Computed values

zinc-blende InP in F-43m, Cd on In's site next to Sn on In's site, in its lowest form at each charge; HSE06 hybrid DFT; relaxation volume (charge 0) 0.0 Å³; slope of the formation energy with tensile biaxial strain in the (001) plane (charge 0, minimum over orientations) -2 meV/%; slope of the formation energy with tensile biaxial strain in the (001) plane (charge 0, maximum over orientations) 1 meV/%; slope of the formation energy with tensile strain under uniaxial stress along [110] (charge 0, minimum over orientations) -1 meV/%; slope of the formation energy with tensile strain under uniaxial stress along [110] (charge 0, maximum over orientations) 1 meV/%
wurtzite GaN in P63mc, Mg on Ga's site next to interstitial Be, in its lowest form at each charge; DD-r2SCAN (remark: not checked against measurements); relaxation volume (charge +1, Fermi level at the valence band top) 7.5 Å³; relaxation volume (charge +1, Fermi level at the conduction band bottom) 13.5 Å³; slope of the formation energy with tensile biaxial strain in the (001) plane (charge +1, Fermi level at the valence band top) -112 meV/%; slope of the formation energy with tensile strain under uniaxial stress along [100] (charge +1, Fermi level at the valence band top, minimum over orientations) -47 meV/%; slope of the formation energy with tensile strain under uniaxial stress along [100] (charge +1, Fermi level at the valence band top, maximum over orientations) -20 meV/%
4H-SiC in P63mc, Be on Si's site next to Ti on Si's site, in its lowest form at each charge; DD-r2SCAN (remark: not checked against measurements); relaxation volume (charge -2, Fermi level at the valence band top) 4.6 Å³; relaxation volume (charge -2, Fermi level at the conduction band bottom) 3.6 Å³; slope of the formation energy with tensile biaxial strain in the (001) plane (charge -2, Fermi level at the valence band top) -127 meV/%; slope of the formation energy with tensile strain under uniaxial stress along [100] (charge -2, Fermi level at the valence band top, minimum over orientations) -60 meV/%; slope of the formation energy with tensile strain under uniaxial stress along [100] (charge -2, Fermi level at the valence band top, maximum over orientations) -46 meV/%
ditantalum nitride (Ta₂N) in P-31m, No. 162, V_Ta–C complex, C adjacent to 5 Ta, with N of the host shifted off the regular lattice sites; r2SCAN meta-GGA (remark: rough, from a coarse k-mesh); relaxation volume -0.2 Å³
germanium (Ge), substitutional rhodium dopant (Rh(Ge)), lowest-energy structure taken separately for each charge; DD-r2SCAN (remark: the spin is unsure); relaxation volume (charge -1, Fermi level at the valence band top) -4.2 Å³; relaxation volume (charge -1, Fermi level at the conduction band bottom) -12.0 Å³; slope of the formation energy with tensile biaxial strain in the (001) plane (charge -1, Fermi level at the valence band top, minimum over orientations) -48 meV/%; slope of the formation energy with tensile biaxial strain in the (001) plane (charge -1, Fermi level at the valence band top, maximum over orientations) 62 meV/%; slope of the formation energy with tensile strain under uniaxial stress along [110] (charge -1, Fermi level at the valence band top, minimum over orientations) -108 meV/%; slope of the formation energy with tensile strain under uniaxial stress along [110] (charge -1, Fermi level at the valence band top, maximum over orientations) 61 meV/%
silicon (Si), selenium-tellurium pair (Se(Si)–Te(Si)), lowest-energy structure taken separately for each charge; HSE06 hybrid DFT; relaxation volume (charge 0) 15.2 Å³; slope of the formation energy with tensile biaxial strain in the (001) plane (charge 0) -117 meV/%; slope of the formation energy with tensile strain under uniaxial stress along [110] (charge 0, minimum over orientations) -63 meV/%; slope of the formation energy with tensile strain under uniaxial stress along [110] (charge 0, maximum over orientations) -46 meV/%
zirconium silicate (ZrSiO₄) in I4₁/amd, No. 141, tantalum interstitial (Taᵢ), lowest-energy structure on the migration pathway; r2SCAN meta-GGA (remark: not checked against measurements); relaxation volume (charge +2, Fermi level at the valence band top) 16.0 Å³; relaxation volume (charge +2, Fermi level at the conduction band bottom) 24.8 Å³
Si2N2O in Cmc21, P on Si's site next to P on Si's site, in its lowest form at each charge; HSE06 hybrid DFT (remark: not checked against measurements); relaxation volume (charge 0) -1.6 Å³; slope of the formation energy with tensile biaxial strain in the (001) plane (charge 0) -26 meV/%; slope of the formation energy with tensile strain under uniaxial stress along [100] (charge 0) 50 meV/%
bixbyite yttrium oxide, hafnium interstitial (Hfᵢ), lowest-energy structure on the migration pathway; r2SCAN meta-GGA (remark: not checked against measurements); relaxation volume (charge +2, Fermi level at the valence band top) 13.6 Å³; relaxation volume (charge +2, Fermi level at the conduction band bottom) 22.3 Å³
zinc oxide (ZnO), silver-aluminum pair (Ag(Zn)–Al(Zn)), lowest-energy structure taken separately for each charge; r2SCAN meta-GGA (remark: not checked against measurements); relaxation volume (charge 0) 3.8 Å³; slope of the formation energy with tensile biaxial strain in the (001) plane (charge 0) -42 meV/%; slope of the formation energy with tensile strain under uniaxial stress along [100] (charge 0, minimum over orientations) -23 meV/%; slope of the formation energy with tensile strain under uniaxial stress along [100] (charge 0, maximum over orientations) -4 meV/%
alpha-quartz silica in P3₂21, No. 154, gallium-gallium pair (Ga(Si)–Ga(Si)), lowest-energy structure taken separately for each charge; r2SCAN meta-GGA (remark: the pair may not be bound; not checked against measurements); relaxation volume (charge -2, Fermi level at the valence band top) 16.2 Å³; relaxation volume (charge -2, Fermi level at the conduction band bottom) -13.6 Å³; slope of the formation energy with tensile biaxial strain in the (001) plane (charge -2, Fermi level at the valence band top) -83 meV/%; slope of the formation energy with tensile strain under uniaxial stress along [100] (charge -2, Fermi level at the valence band top, minimum over orientations) -49 meV/%; slope of the formation energy with tensile strain under uniaxial stress along [100] (charge -2, Fermi level at the valence band top, maximum over orientations) -26 meV/%
cubic BAs in F-43m, Si on As's site next to a vacancy of B, in its lowest form at each charge; HSE06 hybrid DFT (remark: not checked against measurements); relaxation volume (charge -1, Fermi level at the valence band top) -3.5 Å³; relaxation volume (charge -1, Fermi level at the conduction band bottom) -2.4 Å³; slope of the formation energy with tensile biaxial strain in the (001) plane (charge -1, Fermi level at the valence band top, minimum over orientations) 11 meV/%; slope of the formation energy with tensile biaxial strain in the (001) plane (charge -1, Fermi level at the valence band top, maximum over orientations) 122 meV/%; slope of the formation energy with tensile strain under uniaxial stress along [110] (charge -1, Fermi level at the valence band top, minimum over orientations) -41 meV/%; slope of the formation energy with tensile strain under uniaxial stress along [110] (charge -1, Fermi level at the valence band top, maximum over orientations) 80 meV/%
bixbyite indium oxide in Ia-3, No. 206, zirconium-vacancy pair (Zr(In)–V(In)), lowest-energy structure taken separately for each charge; DD-r2SCAN (remark: not checked against measurements); relaxation volume (charge -2, Fermi level at the valence band top) 5.7 Å³; relaxation volume (charge -2, Fermi level at the conduction band bottom) -5.7 Å³; slope of the formation energy with tensile biaxial strain in the (001) plane (charge -2, Fermi level at the valence band top, minimum over orientations) -83 meV/%; slope of the formation energy with tensile biaxial strain in the (001) plane (charge -2, Fermi level at the valence band top, maximum over orientations) -57 meV/%; slope of the formation energy with tensile strain under uniaxial stress along [110] (charge -2, Fermi level at the valence band top, minimum over orientations) -57 meV/%; slope of the formation energy with tensile strain under uniaxial stress along [110] (charge -2, Fermi level at the valence band top, maximum over orientations) 9 meV/%
rhenium (Re) in P6₃/mmc, No. 194, Cᵢ diffusion, highest saddle point for diffusion in the (001) plane, C coordinated by 4 Re; r2SCAN meta-GGA (remark: rough, from a coarse k-mesh); relaxation volume 9.5 Å³
gallium phosphide (GaP), arsenic-vacancy pair (As(P)–V(P)), lowest-energy structure on the migration pathway; HSE06 hybrid DFT (remark: not checked against measurements); relaxation volume (charge +1, Fermi level at the valence band top) -1.4 Å³; relaxation volume (charge +1, Fermi level at the conduction band bottom) -4.6 Å³
cubic calcium fluoride, tantalum interstitial (Taᵢ), lowest-energy structure on the migration pathway; HSE06 hybrid DFT (remark: not checked against measurements); relaxation volume (charge +2, Fermi level at the valence band top) 20.8 Å³; relaxation volume (charge +2, Fermi level at the conduction band bottom) 45.2 Å³
magnesium oxide (MgO), fluorine-gallium pair (F(O)–Ga(Mg)), lowest-energy structure taken separately for each charge; DD-r2SCAN (remark: the pair may not be bound; not checked against measurements); relaxation volume (charge +2, Fermi level at the valence band top) 3.2 Å³; relaxation volume (charge +2, Fermi level at the conduction band bottom) 23.9 Å³; slope of the formation energy with tensile biaxial strain in the (001) plane (charge +2, Fermi level at the valence band top, minimum over orientations) -64 meV/%; slope of the formation energy with tensile biaxial strain in the (001) plane (charge +2, Fermi level at the valence band top, maximum over orientations) -23 meV/%; slope of the formation energy with tensile strain under uniaxial stress along [110] (charge +2, Fermi level at the valence band top, minimum over orientations) -30 meV/%; slope of the formation energy with tensile strain under uniaxial stress along [110] (charge +2, Fermi level at the valence band top, maximum over orientations) -11 meV/%
CuAu-type In₀.₅Ga₀.₅As, chromium dopant on a gallium site (Cr(Ga)), atomically ordered alloy, global-minimum geometry for each charge state q; HSE06 hybrid DFT (remark: not checked against measurements); relaxation volume (charge -1, Fermi level at the valence band top) 2.8 Å³; relaxation volume (charge -1, Fermi level at the conduction band bottom) -13.8 Å³; slope of the formation energy with tensile biaxial strain in the (001) plane (charge -1, Fermi level at the valence band top) -52 meV/%; slope of the formation energy with tensile strain under uniaxial stress along [100] of the tetragonal cell (charge -1, Fermi level at the valence band top) -26 meV/%
niobium carbide (NbC) in Fm-3m, No. 225, fluorine interstitial (Fᵢ), competing low-energy geometry, F_C plus the kicked-out C in an off-lattice position, F coordination: 6 Nb + 4 C, d(F–nearest ideal C site) = 0.42 Å; r2SCAN meta-GGA (remark: rough, from a coarse k-mesh); relaxation volume 12.8 Å³
zinc-blende GaAs in F-43m, B on Ga's site next to Ga on As's site, in its lowest form at each charge; r2SCAN meta-GGA; relaxation volume (charge -1, Fermi level at the valence band top) -17.9 Å³; relaxation volume (charge -1, Fermi level at the conduction band bottom) -35.6 Å³; slope of the formation energy with tensile biaxial strain in the (001) plane (charge -1, Fermi level at the valence band top, minimum over orientations) 65 meV/%; slope of the formation energy with tensile biaxial strain in the (001) plane (charge -1, Fermi level at the valence band top, maximum over orientations) 106 meV/%; slope of the formation energy with tensile strain under uniaxial stress along [110] (charge -1, Fermi level at the valence band top, minimum over orientations) 25 meV/%; slope of the formation energy with tensile strain under uniaxial stress along [110] (charge -1, Fermi level at the valence band top, maximum over orientations) 75 meV/%
aluminum nitride (AlN), vanadium dopant on an aluminum site, lowest-energy structure taken separately for each charge; r2SCAN meta-GGA (remark: not checked against measurements); relaxation volume (charge 0) 3.5 Å³; slope of the formation energy with tensile biaxial strain in the (001) plane (charge 0) -100 meV/%; slope of the formation energy with tensile strain under uniaxial stress along [100] (charge 0) -36 meV/%
cubic diamond (carbon), tin–vacancy pair (Sn(C)–V(C)), lowest-energy structure taken separately for each charge; HSE06 hybrid DFT; relaxation volume (charge 0) 10.3 Å³; slope of the formation energy with tensile biaxial strain in the (001) plane (charge 0) -531 meV/%; slope of the formation energy with tensile strain under uniaxial stress along [110] (charge 0, minimum over orientations) -404 meV/%; slope of the formation energy with tensile strain under uniaxial stress along [110] (charge 0, maximum over orientations) -121 meV/%
β-gallium oxide, hafnium-zinc pair (Hf(Ga)–Zn(Ga)), lowest-energy structure taken separately for each charge; HSE06 hybrid DFT (remark: not checked against measurements); relaxation volume (charge 0) 11.7 Å³; slope of the formation energy with tensile biaxial strain in the (001) plane (charge 0) -180 meV/%; slope of the formation energy with tensile strain under uniaxial stress along [100] (charge 0) -41 meV/%
rhombohedral perovskite lanthanum aluminate, helium interstitial (Heᵢ), lowest-energy structure on the migration pathway; r2SCAN meta-GGA (remark: rough, as the host's stress is far from linear; depends on the cell's size; not checked against measurements); relaxation volume (charge 0) 5.9 Å³
theta-alumina, gallium-silicon pair (Ga(Al)–Si(Al)), lowest-energy structure taken separately for each charge; r2SCAN meta-GGA (remark: not checked against measurements); relaxation volume (charge -1, Fermi level at the valence band top) 6.6 Å³; relaxation volume (charge -1, Fermi level at the conduction band bottom) -0.6 Å³; slope of the formation energy with tensile biaxial strain in the (001) plane (charge -1, Fermi level at the valence band top) -67 meV/%; slope of the formation energy with tensile strain under uniaxial stress along [100] (charge -1, Fermi level at the valence band top) -90 meV/%
B2 RuAl in Pm-3m, P on Ru's site; RPBE (remark: not checked against measurements); relaxation volume 2.6 Å³; slope of the formation energy with tensile biaxial strain in the (001) plane -33 meV/%; slope of the formation energy with tensile strain under uniaxial stress along [100] -11 meV/%
cobalt disilicide (CoSi₂) in Fm-3m, No. 225, molybdenum-vacancy pair (Moᵢ–V(Co)), in a hole beside the vacant site; r2SCAN meta-GGA; relaxation volume (192-site supercell) 12.1 Å³; distance from the defect atom to the nearest Si atom 2.40 Å; distance from the Mo defect atom to the center of the vacant site 2.53 Å; Bader charge of the Mo defect atom 0.12 e
silver (Ag) in Fm-3m, No. 225, substitutional La solute on the Ag site at a coherent (111) twin boundary; r2SCAN (VASP); relaxation volume (far from the fault) 14.6 Å³
α-quartz GeO2 in P3121, interstitial Ru, in the lowest form on its migration path; r2SCAN meta-GGA (remark: not checked against measurements); relaxation volume (charge +1, Fermi level at the valence band top) 12.3 Å³; relaxation volume (charge +1, Fermi level at the conduction band bottom) 19.0 Å³
niobium (Nb), palladium–vacancy pair (Pd(Nb)–V(Nb)), lowest-energy structure on the migration pathway; r2SCAN meta-GGA (remark: the same calculation in PBEsol missed its lab check); relaxation volume -11.5 Å³
Ru2Al3 in I4/mmm, Ar trapped at a vacancy of Al, the lowest of the inequivalent Al sites, Ar next to 5 Ru and 9 Al; r2SCAN meta-GGA (remark: rough, from a coarse k-mesh); relaxation volume 7.4 Å³
monoclinic hafnium oxide, niobium-scandium pair (Nb(Hf)–Sc(Hf)), lowest-energy structure taken separately for each charge; HSE06 hybrid DFT (remark: not checked against measurements); relaxation volume (charge -1, Fermi level at the valence band top) -0.9 Å³; relaxation volume (charge -1, Fermi level at the conduction band bottom) -1.0 Å³